Calculated properties

| Compound | Symmetry | Theory | Result |
|---|---|---|---|
| C7H9NO | Pc | r2SCAN+rVV10 | absolute value of eQV_zz/h at the nitrogen nucleus 3.90 MHz; highest N NQR frequency 3.20 MHz |
| Al3NiSc | P2_1/m | r2SCAN | 450 nm reflectance 53 %; 550 nm reflectance 51 %; 633 nm reflectance 55 %; 650 nm reflectance 56 % |